Compound, Symmetry, System, Theory, Remark, Result
n = 2 Ruddlesden–Popper Sr₃Ti₂O₇, -, "Se_O defect (site 1 of 3), 1 of 28 replaced", HSE06 hybrid DFT, -, lattice parameter a 3.907 Å; unit-cell edge length c 20.94 Å; average distance from the impurity site to the 2 nearest atoms 2.410 Å; volumetric strain based on volume per atom 3.970 %
V2ZrCrN4, Pmmm, -, HISS, -, magnetic moment per atom 0.87 μB/atom
InFeF₃, Pm-3m, -, r²SCAN+rVV10, -, density of states within about 0.4 eV of the Fermi energy 0.673 states/eV per atom; spin polarization near the Fermi level -99.88 %; maximum site-projected spin moment 3.614 μB
Al₂BAs₃(010), Imm2, thickness t = 11.4 Å, GW (G₀W₀@r²SCAN), -, calculated energy gap 1.56 eV
Zr3Zn2O, P4132, "(001) surface, 3.6 Å film", optPBE-vdW, doubtful: it includes the strain energy of another functional's geometry, surface energy 1.83 J/m2
Sn2Ge2S3Se5, Pm, "sheet, 1 layer", r²SCAN+rVV10, -, cleaving energy 0.28 J/m2
La₃AuS₆(110), P-1, thickness t = 3.6 Å, EV93, -, calculated minimum direct band gap 1.262 eV
Al₁₁InP₂Sb₁₀, Amm2, -, r2SCAN meta-GGA, -, CBM effective mass 0.23 mₑ
Hf3RhAu2Al3, P-62m, "(10-10) surface, 5.8 Å film", vdW-DF-cx, doubtful: it includes the strain energy of another functional's geometry, surface energy 2.43 J/m2
SrAg₂GaSi, I4mm, -, r2SCAN meta-GGA, -, lowest zone-center optical phonon frequency (negative if imaginary) 65.04 cm⁻¹
RbCrS2O8, P-3, "P substituting for O (4-fold site), 1 in 24", WC, "doubtful: the run may have ended in a false, metastable or unconverged electronic or spin state", total magnetic moment per cell 10 μB
Ba₂GaBi₅, I4mm, -, DFT (PBEsol), -, density of states within about 0.4 eV of the Fermi energy 0.524 states/eV per atom